Computed values

crystal	symmetry	theory	calculated minimum direct energy gap [eV]
FeO3Rh	R3m, rhombohedral	r2SCAN+U	0.87